Task: estimate the r2SCAN meta-GGA result for Ta in fcc Cu at the Σ = 11 symmetric tilt boundary, GB plane (113), rotation axis [1-10] (substitutional at a Cu site 2.2 Å from the GB plane, one solute per 0.85 nm²) (remark: this method missed its lab check).
Answer: solute binding energy relative to a substitutional site in bulk Cu, negative if bound -0.14 eV